Calculated properties

a learned potential (on structures that it relaxed and DFT didn't) predicts that Li6Mn15O32 (C2/m) (ion: Li, by: vacancy, directions: 1) has a MLIP migration energy for vacancy-mediated Li diffusion along the most favorable pathway of 0.35 eV.